{"formula": "the reaction MoO2* → MoO* + O* on Mo(321) precovered with 16.2 Si per nm²", "case": "1.11 nm² cell", "xc": "r²SCAN+rVV10//rev-vdW-DF2", "remark": "the same calculation in rev-vdW-DF2 missed its lab check on clean surfaces' barriers; the barrier may be far too high, as the path may not begin at the reactant's lowest pose; the saddle has no imaginary mode on a rigid slab", "reverse reaction barrier with respect to separately adsorbed products [eV]": 1.64, "transition-state destabilisation relative to the clean surface, both energies referenced to the gas (positive = less stable) [eV]": 2.27}